First-principles data

W2MoGeSi5(010) (space group Cm, #8) (t_film = 6.8 Å) was studied in DFT (PBEsol), where its surface energy per unit area equals 2.39 J m⁻².
Within DFT (PBEsol), L10 FeNi(110) (space group P4/mmm, #123) (t_film = 3.5 Å) is found to have a surface energy per unit area of 2.73 J m⁻².
Within PET-OMat-S (machine-learned potential), the (010) surface of HfMoSi (space group Pnma) (6.9 Å film) is found to have a surface energy per unit area of 2.56 J m⁻².
CuPt-ordered GaAs0.5Sb0.5(11-20) (t_film = 6.4 Å) was studied in PBE+D3(BJ) (remark: doubtful: it includes the strain energy of another functional's geometry), where its surface energy per unit area equals 0.69 J m⁻².
Ba2CdAs2(100) (space group Cmc21, #36) (t_film = 4.6 Å) was studied in DFT (PBE) (remark: doubtful: it includes the strain energy of another functional's geometry), where its surface energy per unit area equals 0.51 J m⁻².
CuInPI(11-20) (space group R3m, #160) (t_film = 10.3 Å) was studied in MACE-MPA-0 (machine-learned potential), where its surface energy per unit area equals 0.29 J m⁻².
ordered Sn0.5Si0.5O2(010) (space group Cmmm, #65) (t_film = 12.9 Å) was studied in DFT (PBEsol), where its surface energy per unit area equals 1.24 J m⁻².
The (001) surface of Pt2Mo-type VNi2 (space group Immm) (15.0 Å film) was studied in DFT (PBE) (remark: doubtful: it includes the strain energy of another functional's geometry), where its surface energy per unit area equals 2.67 J m⁻².